Computed values

PBEsol gives the (010) facet of Ga4 Sr3 (space group Immm) (slab thickness = 4.7 Å) a surface energy of 0.72 J/m².